Q: What does r2SCAN+D3(BJ) give for PI5 (space group P4/nmm) (pressurized to 8 GPa)?
A: The volumetric strain is -22.92 %.